1. Ti3SnC2 MAX phase [P63/mmc]: r2SCAN meta-GGA magnetization M 0.0 μB/atom
2. Pb2HfO6 [P42/mnm], (110) surface: r²SCAN+rVV10 VBM depth below vacuum (semi-local functional) 7.93 eV, electron affinity E<sub>ea</sub> calculated with a semilocal XC functional 6.55 eV
3. demicheleite-(Br) (BiSBr), (100) surface: r²SCAN+rVV10 surface energy σ 0.3 J/m2
4. CsCl-type RhMg(110) surface [Pm-3m]: r2SCAN meta-GGA E<sub>vac</sub> − E<sub>F</sub> 4.3 eV
5. tetragonal ThSrOS<sub>2</sub> [P4/nmm]: r²SCAN+rVV10 magnetization M 0.0 μB/atom
6. Ba3Lu2O5Se [P4/mmm]: HSE06 hybrid DFT calculated direct gap E<sub>g</sub>^dir 3.66 eV
7. monoclinic lanthanum gadolinium actinium oxide (La<sub>2</sub>GdAcO<sub>6</sub>) [Pm]: r2SCAN meta-GGA ρ<sub>calc</sub> 7.70 g cm⁻³, E<sub>compound</sub> − E<sub>competing</sub> phases 26 meV/atom
8. orthorhombic SbO<sub>5</sub>As [P2<sub>1</sub>2<sub>1</sub>2<sub>1</sub>]: G₀W₀@r²SCAN calculated QP gap at the G0W0 level 5.04 eV
9. +1.6%-strained Ga<sub>2</sub>In<sub>2</sub>As<sub>3</sub>P: VASP (HSE06, coarse mesh) log₁₀ C<sub>hhe</sub> (direct) -28.53 cm⁶/s, min(E<sub>X</sub>, E<sub>L</sub>) − E<sub>Γ</sub> 0.519 eV
10. tetragonal BaLu<sub>3</sub>Ir<sub>4</sub> intermetallic [P4/mmm], (001) surface: r2SCAN meta-GGA E<sub>vac</sub> − E<sub>F</sub> 1.7 eV
11. tetragonal Bi<sub>2</sub>YO<sub>4</sub>I(100) surface [P4/mmm], against: water: band alignment (HSE06, as a correction to r²SCAN+rVV10) HSE06 driving force for photocatalytic H₂ evolution at pH 7 0.87 eV, depth of the valence band edge below the water oxidation level at pH 7 with the HSE06 hybrid functional 0.26 eV, HSE06 minimum band-edge margin for overall water splitting at neutral pH 0.26 eV
12. tetragonal Hf<sub>2</sub>Al intermetallic [I4/mcm]: r2SCAN meta-GGA volume 20 Å³ per atom
13. hexagonal lanthanum copper tin sulfide (La<sub>3</sub>CuSnS<sub>7</sub>) [P6<sub>3</sub>], (10-10) surface: r2SCAN meta-GGA ionisation energy 5.7 eV
14. Pd5P [Cmcm]: r2SCAN meta-GGA ρ<sub>calc</sub> 10.68 g cm⁻³, E<sub>compound</sub> − E<sub>competing</sub> phases 40 meV/atom, cohesive energy E<sub>c</sub> 4.31 eV/atom, DOS at E<sub>F</sub> 0.44 per eV per atom
15. Os/Ru(0001) at +2% strain, 275 °C, 10000 Pa: our DFT code (PBE) (remark: counted from water less hydrogen) O adsorbate energy -0.27 eV
16. trigonal yttrium scandium gallium bromide (YScGaBr) [P3m1]: r2SCAN meta-GGA ΔH<sub>f</sub> -0.8 eV/atom